Calculated properties

## low-density SiO2 glass, one Kr atom, at one cell's bottleneck, in a ring of 8 Si and 8 O atoms, centred 2.36 Å from the nearest atom of the undisturbed glass, closest contact Kr to O 2.78 Å, at the transition state
r2SCAN+rVV10 results
remark: the glass is a bond-switching model
Bader charge of Kr: 0.02 e
largest displacement of an atom of the glass: 0.49 Å
strain energy of the glass: 0.52 eV

## a-InGaZnO4 (6.9 OH/nm²), surface Ga atom (bonded to 4 O; 4.6 Å below the adsorbate-free surface's top heavy atom) beside the adsorbed product of the step O-H* + O-Mg(C5H5)* → (O)2Mg* + CpH (earlier: MgCp2 binds at O-H and loses Cp as CpH), coverage 0.86 per nm²
HSE06 ΔSCF on r2SCAN+rVV10 geometries results
remark: its lab check passed, but had no case like this; one small patch, and a learned potential made the glass; the surface is metastable, as it has a lower form; the product may have lower forms
core-level Ga 2p3/2 binding-energy shift (relative to the substrate's own line): 0.10 eV

## H2Se on the Ru(0001) surface covered by one monolayer of H occupying fcc threefold hollows, coverage 0.99 per nm², intact
r2SCAN+rVV10 results
net Bader charge on the adsorbate: 0.01 e
work function change on adsorption: -0.19 eV

## Mo(110) with 3.6×10¹⁴ O/cm² on its terrace, etch step *MoO + *O → MoO2(g) (the Mo is an adatom, and takes O from the terrace), 1.12 nm² cell
r2SCAN+rVV10 results
Bader charge of the reacting O atom at the transition state: -1.15 e